First-principles data

crystal; case; method; remark; free-surface segregation energy of an interstitial solute in bulk rhodium (Rh), solute at its post-cleavage position without relocation (negative if favourable) [eV]
B segregated at the Σ5 (210)[001] symmetric tilt grain boundary in fcc Rh; solute concentration at the boundary of 1 atom/0.81 nm²; r2SCAN meta-GGA; "not checked against measurements; the host has moments that may be an artifact"; -0.77